Simulation summary

[DFT (PBEsol)] BeCdGe2As4 (space group I-42m), fixed BeZnGe2As4 cell: softest optical mode frequency at q = 0 (negative if unstable) = 52.68 cm⁻¹